Q: What does r2SCAN give for monoclinic Ba2SrF8 (space group C2/m)?
A: The electron effective mass along the a axis is 4.3 m_e and the b-axis electron effective mass is 20 m_e.

Q: What does r2SCAN give for rhombohedral mercuric silicofluoride (space group R-3)?
A: The in-plane (ab) electron effective mass is 0.74 m_e and the electron effective mass along c is 0.67 m_e.

Q: What does r²SCAN+U+rVV10 give for RbMnPdCl6 (space group Cm)?
A: The b-axis electron effective mass is 0.057 m_e and the electron effective mass along a direction 23° from [10−1] is 38 m_e.

Task: estimate the r2SCAN result for K2(ClF4)(HF2) (space group P-1).
Answer: electron effective mass along a direction 23° from [110] 7.3 m_e and electron effective mass along a direction 17° from [111] 18 m_e

Task: estimate the r²SCAN+rVV10 result for RbBiS2 (space group R-3m).
Answer: in-plane (ab) electron effective mass 0.20 m_e and electron effective mass along c 2.1 m_e

Task: estimate the r²SCAN+rVV10 result for K2CeAcTe4 (space group P2/m).
Answer: b-axis electron effective mass 13 m_e

Q: What does r²SCAN+rVV10 give for MoNCl3 (space group P-1)?
A: The electron effective mass along a direction 25° from [111] is 5.8 m_e, the electron effective mass along a direction 4° from [1−1−1] is 13 m_e and the electron effective mass along a direction 17° from [01−1] is 16 m_e.

Q: What does r²SCAN+rVV10 give for orthorhombic Tl2HgCl3F (space group Immm)?
A: The electron effective mass along c is 0.48 m_e, the b-axis electron effective mass is 0.58 m_e and the electron effective mass along the a axis is 0.68 m_e.

Q: What does r²SCAN+rVV10 give for C8H4N2 (space group P21/c)?
A: The m_e* at 21° from the (100) plane normal is 1.7 m_e, the b-axis electron effective mass is 5.5 m_e and the electron effective mass along a direction 5° from [10−1] is 5.8 m_e.

Task: estimate the r2SCAN result for orthorhombic RbSiH5 (space group Ima2).
Answer: electron effective mass along c 0.46 m_e, electron effective mass along the a axis 0.46 m_e and b-axis electron effective mass 0.59 m_e

Q: What does r²SCAN+rVV10 give for triclinic C9H9Cl2NO (space group P-1)?
A: The electron effective mass along a direction 5° from [11−1] is 2.6 m_e, the electron effective mass along a direction 12° from [011] is 5.1 m_e and the conduction-band effective mass at 22° from the a axis is 7.5 m_e.

Q: What does r2SCAN give for triclinic PbPd2Pa2S6 (space group P-1)?
A: The electron effective mass along a direction 8° from [1−10] is 1.3 m_e, the electron effective mass along a direction 10° from [110] is 2.9 m_e and the electron effective mass in a direction tilted 12 degrees from the perpendicular to the ab plane is 11 m_e.

Q: What does r²SCAN+rVV10 give for Tl3Ho3US8 (space group R-3m)?
A: The in-plane (ab) electron effective mass is 7.2 m_e.

Q: What does r2SCAN give for TbMoB4 (space group Pbam)?
A: The electron effective mass along c is 0.43 m_e, the electron effective mass along the a axis is 0.44 m_e and the b-axis electron effective mass is 0.93 m_e.

Q: What does r2SCAN give for Ag3AlS3 (space group P21/c)?
A: The m_e* (9° from [001]) is 0.21 m_e, the b-axis electron effective mass is 0.25 m_e and the m_e* at 9° from the (100) plane normal is 0.32 m_e.

Task: estimate the r²SCAN+U result for Co2FeGeO6 (space group R3).
Answer: in-plane (ab) electron effective mass 11 m_e

Q: What does r²SCAN+U give for trigonal MnGeTeO6 (space group P312)?
A: The in-plane (ab) electron effective mass is 0.34 m_e and the electron effective mass along c is 0.46 m_e.

Task: estimate the r²SCAN+U+rVV10 result for monoclinic RbCaTiBr6 (space group C2/c).
Answer: electron effective mass along the a axis 9.9 m_e, b-axis electron effective mass 29 m_e and electron effective mass along c 45 m_e

Q: What does r²SCAN+rVV10 give for C5H6N6S4 (space group P-1)?
A: The m_e* at 9° from b is 2.3 m_e, the m_e* at 26° from the (100) plane normal is 7.5 m_e and the electron effective mass along a direction 3° from [10−1] is 16 m_e.

Task: estimate the r²SCAN+rVV10 result for triclinic C6H7NS (space group P-1).
Answer: m_e* at 19° from the (100) plane normal 2.7 m_e, electron effective mass along a direction 5° from [01−1] 5.0 m_e and electron effective mass along a direction 13° from [111] 7.5 m_e

Task: estimate the r²SCAN+rVV10 result for rutile-type calcium dibromide.
Answer: in-plane (ab) electron effective mass 1.2 m_e and electron effective mass along c 0.53 m_e

Task: estimate the r²SCAN+rVV10 result for orthorhombic AlCl2F (space group Immm).
Answer: electron effective mass along the a axis 0.54 m_e, b-axis electron effective mass 0.92 m_e and electron effective mass along c 1.1 m_e

Q: What does r2SCAN give for FrRb2Ga9 (space group I-4m2)?
A: The in-plane (ab) electron effective mass is 0.42 m_e and the electron effective mass along c is 0.41 m_e.

Task: estimate the r²SCAN+U result for tetragonal ferric orthophosphate (space group I-4).
Answer: in-plane (ab) electron effective mass 11 m_e

Q: What does r²SCAN+rVV10 give for trigonal UZr2S6 (space group P-31m)?
A: The in-plane (ab) electron effective mass is 6.3 m_e and the electron effective mass along c is 34 m_e.

Q: What does r2SCAN give for orthorhombic LiLa4AuO8 (space group Cmmm)?
A: The electron effective mass along the a axis is 0.84 m_e and the electron effective mass along c is 0.84 m_e.

Task: estimate the r2SCAN result for Rb2U3O8(IO3)4 (space group P-1).
Answer: electron effective mass along the a axis 12 m_e

Q: What does r²SCAN+rVV10 give for monoclinic Ba2Te3O8 (space group C2/c)?
A: The conduction-band effective mass at 4° from the a axis is 1.8 m_e, the b-axis electron effective mass is 2.8 m_e and the electron effective mass in a direction tilted 4 degrees from the perpendicular to the ab plane is 13 m_e.

Q: What does r2SCAN give for monoclinic NaVTeO5 (space group P21/c)?
A: The electron effective mass in a direction tilted 11 degrees from the perpendicular to the ab plane is 1.7 m_e, the conduction-band effective mass at 11° from the a axis is 8.8 m_e and the b-axis electron effective mass is 14 m_e.

Q: What does r2SCAN give for rhombohedral Li4Ce3YSe8 (space group R-3m)?
A: The in-plane (ab) electron effective mass is 0.91 m_e and the electron effective mass along c is 0.83 m_e.

Q: What does r2SCAN give for orthorhombic Fe2Si3 (space group Pbcn)?
A: The electron effective mass along c is 1.1 m_e, the electron effective mass along the a axis is 3.1 m_e and the b-axis electron effective mass is 8.9 m_e.

Task: estimate the r2SCAN result for monoclinic GaZrF5 (space group P21/c).
Answer: electron effective mass along c 2.0 m_e, b-axis electron effective mass 3.0 m_e and electron effective mass perpendicular to the bc plane 16 m_e